When single-layer α-In2Se3-structured Ga2SSe2 with atomic planes Se/Ga/S/Ga/Se from the bottom up (homogeneous polarization reversal with the lattice held fixed, at the saddle point) is calculated with r²SCAN+rVV10 (remark: not checked against measurements), the d(Ga–S) for 4-fold coordinated Ga is 2.19 Å, the shortest Ga–Se bond length for 4-coordinate Ga is 2.43 Å, the longest Ga-Se distance for 4-coordinate Ga is 2.46 Å, the shortest Ga–S bond length for 6-coordinate Ga is 2.28 Å, the longest Ga-S distance for 6-coordinate Ga is 3.09 Å and the shortest Ga–Se bond length for 6-coordinate Ga is 2.44 Å.